| compound | space group | system | method | remark | result |
|---|---|---|---|---|---|
| Ba24Sr11ZnO36 (barium strontium zinc oxide) | Pm, monoclinic | - | r²SCAN0 | - | crystal density 5.76 g/cm³; energy relative to competing phases 40 meV atom⁻¹ |
| AgZn3InS5 | P1 | - | a search for surface states (r²SCAN) | may differ on a face or cut of like energy; a learned potential puts a cut that couldn't be used 0.09 J/m² lower | computed in-gap extent of unoccupied surface states below the bulk CBM 0.00 eV; computed band gap narrowing due to occupied surface states 0.25 eV; computed energy range of the band gap covered by surface states 0.25 eV |
| CaNi7O12 | Im-3 | (110) surface | r²SCAN | - | E_surf 1.63 J/m2 |
| KBeAsO4 | I-4, tetragonal | (001) surface | r²SCAN | perhaps lowered by a distortion | E_surf 0.74 J/m2 |
| Al16GeSi7Se8 | I-4, tetragonal | - | r²SCANh | - | enthalpy of formation -0.40 eV/atom |
| AgSbS | Pnma, orthorhombic | (100) surface | r²SCAN | - | E_vac − E_VBM 4.84 eV |
| CuGa5O8 (copper gallium oxide) | F-43m, cubic | - | r²SCAN+rVV10 | - | shear modulus G 64 GPa; modulus of elasticity in tension 174 GPa |
| Na2TlGdCl6 (sodium thallium gadolinium chloride) | R-3, rhombohedral | - | r²SCAN+U, at the ground state's structure | - | estimated EC − E_5d(Ce³⁺) 0.86 eV |
| Zr6RuO (zirconium ruthenium oxide) | P-1, triclinic | - | r²SCAN | - | enthalpy of formation -0.89 eV/atom |
| HfVGe | I4/mmm | no spin | r²SCAN | - | mean atomic volume 16.4 Å³ per atom |
| Ga3AsTe2Se | Cm, monoclinic | - | r²SCAN+rVV10 | - | crystal density 5.40 g/cm³; energy relative to competing phases 18 meV atom⁻¹; E_coh 3.28 eV/atom |
| Sr4GeN4 | P2_1/c, monoclinic | - | HSE | - | computed Eg (direct) 1.85 eV; computed band gap including spin-orbit coupling 1.82 eV |
| Ca2Pd4As3 (calcium palladium arsenide) | I-4m2, tetragonal | (114) surface | GGA-PBEsol | - | workfunction 4.25 eV |
| Heusler Au2ZrIn | Fm-3m, cubic | - | GGA-PBEsol | - | magnetization M 0.00 μB/atom |
| behierite (TaBO4) | - | - | r²SCAN | - | equilibrium crystal shape (ECS) elongation 1; flatness of the minimum-surface-energy crystal shape 1.58; mean surface energy of the equilibrium morphology 1.051 J/m2; formation energy at a particle size of 5 nm -2.848 eV/atom; sphericity of the Wulff shape 0.84 |
| Tl2TiTeO6 | R3, rhombohedral | - | r²SCAN+rVV10 | - | magnetization M 0.00 μB/atom |
| intermetallic ZrCoSn | P-62m, hexagonal | - | r²SCAN | - | shear modulus G 78 GPa; modulus of elasticity in tension 197 GPa |
| InGaAsP | R3m, rhombohedral | - | G0W0 with spin-orbit coupling | - | computed band gap Eg 0.68 eV |
| intermetallic ZrGa2 | Cmmm, orthorhombic | (110) surface | r²SCAN | - | workfunction 4.53 eV |
| CsIrO4 (cesium iridium oxide) | I4_1/a, tetragonal | - | r²SCAN | - | maximum on-site magnetic moment 0.56 μ_B; net magnetization 0.00 T; energetic preference for ferromagnetism over the lowest-lying alternative ordering -2 meV per magnetic atom |
| α-Hf2O(PO4)2 | - | - | r²SCAN+rVV10 | - | enthalpy of formation -3.16 eV/atom |
| Ga3AlP4 (gallium aluminum phosphide) | P-43m, cubic | vanadium incorporated on the gallium sublattice | the study of a defect in HSE06 (with r²SCAN's lattice and size correction) | - | HSE06 defect acceptor level above the VBM 1.72 eV; HSE06-calculated depth ΔE of the deepest defect level from the closer of Ec and Ev 0.58 eV |
| Zr2CdN | P63/mmc | - | r²SCAN | - | crystal density 7.31 g/cm³; energy relative to competing phases -2 meV atom⁻¹; E_coh 5.39 eV/atom; electronic DOS g(EF) 0.37 per eV per atom |
| AlTi8Nb8Sb7O48 | P1, triclinic | (010) surface | r²SCAN | - | E_surf 0.95 J/m2 |